Simulation summary

| Crystal | Space group | Method | Atomic volume [Å3/atom] |
|---|---|---|---|
| Os2VAl | Fm-3m | r2SCAN | 13.5 |
| MoTc2Al2Ge4 | I4mm | r2SCAN | 14.4 |